DFT results

ZrB12 (space group Fm-3m) | DFT (PBEsol) | logarithmic mean energy of the phonons that couple 23.7 meV | London penetration depth without defects 38 nm | coherence length without defects 331 nm | spread of the superconducting gap over the Fermi surface 10 % | product of λ and the phonons' mean square energy 1174 meV²
Sc3O2S2 (space group R-3m, rhombohedral), spin-orbit: if heavy | DFT (r2SCAN) | logarithmic mean energy of the phonons that couple 34.0 meV | London penetration depth without defects in r2SCAN, with any correction for spin-orbit coupling 99 nm | coherence length without defects in r2SCAN, with any correction for spin-orbit coupling 7 nm | spread of the superconducting gap over the Fermi surface in r2SCAN, with any correction for spin-orbit coupling 102 % | product of λ and the phonons' mean square energy in r2SCAN, with any correction for spin-orbit coupling 1659 meV²
Ti2InO (space group P6_3/mmc, hexagonal) | DFT (PBEsol) | logarithmic mean energy of the phonons that couple 22.0 meV | London penetration depth without defects 74 nm | coherence length without defects 12 nm | spread of the superconducting gap over the Fermi surface 43 % | product of λ and the phonons' mean square energy 895 meV²
KLiC12 (space group P6/mmm), spin-orbit: if heavy | DFT (r2SCAN) | logarithmic mean energy of the phonons that couple 53.1 meV | London penetration depth without defects in r2SCAN, with any correction for spin-orbit coupling 47 nm | coherence length without defects in r2SCAN, with any correction for spin-orbit coupling 115 nm | spread of the superconducting gap over the Fermi surface in r2SCAN, with any correction for spin-orbit coupling 58 % | product of λ and the phonons' mean square energy in r2SCAN, with any correction for spin-orbit coupling 6198 meV²
Ti3TaS4 (space group P-6m2, hexagonal) | DFT (r2SCAN) | logarithmic mean energy of the phonons that couple 27.5 meV | product of λ and the phonons' mean square energy in r2SCAN 240 meV²
YSc2Zr2N5 (space group C2/m, monoclinic), spin-orbit: if heavy | DFT (r2SCAN) | logarithmic mean energy of the phonons that couple 41.0 meV | London penetration depth without defects in r2SCAN, with any correction for spin-orbit coupling 43 nm | coherence length without defects in r2SCAN, with any correction for spin-orbit coupling 1296 nm | product of λ and the phonons' mean square energy in r2SCAN, with any correction for spin-orbit coupling 870 meV²
Nb5C4N (space group C2/m, monoclinic) | DFT (PBEsol) | logarithmic mean energy of the phonons that couple 26.4 meV | London penetration depth without defects 43 nm | coherence length without defects 28 nm | spread of the superconducting gap over the Fermi surface 25 % | product of λ and the phonons' mean square energy 1344 meV²
Pb3Sn (space group P6_3/m, hexagonal) | DFT (PBEsol) (remark: relaxed again into space group P6_3/mmc) | logarithmic mean energy of the phonons that couple 5.2 meV | London penetration depth without defects 36 nm | coherence length without defects 111 nm | spread of the superconducting gap over the Fermi surface 37 % | product of λ and the phonons' mean square energy 51 meV²